InGaSb2 (010) surface in Cm, 8.7 Å thick film by GGA-PBEsol => calculated bandgap 0.00 eV; vs experimental value: bulk Ga0.5In0.5Sb (alloy, F-43m): band gap = 0.34 eV
Mg2PBr in P-6m2 by HSE06@PBE => calculated bandgap 1.63 eV